Computed values

We ran G0W0@r²SCAN on Si3H4 [I-42d] and found that its least direct gap by G0W0 from r2SCAN is 5.16 eV and its excess of the least direct gap over the band gap by G0W0 from r2SCAN is 0.14 eV.
We ran G0W0@r²SCAN on OsBeGe [Fdd2, No. 43] (start: r²SCAN) and found that its least direct gap by G0W0 from r2SCAN is 1.26 eV and its excess of the least direct gap over the band gap by G0W0 from r2SCAN is 0.00 eV.
We ran G0W0@r²SCAN on KGeNbO5 [Pna21] (start: r²SCAN) and found that its least direct gap by G0W0 from r2SCAN is 5.86 eV and its excess of the least direct gap over the band gap by G0W0 from r2SCAN is 0.02 eV.
We ran G0W0@r²SCAN on LiSr6Ga6TaO18 [R-3, No. 148] (start: r²SCAN) and found that its least direct gap by G0W0 from r2SCAN is 6.14 eV and its excess of the least direct gap over the band gap by G0W0 from r2SCAN is 0.02 eV.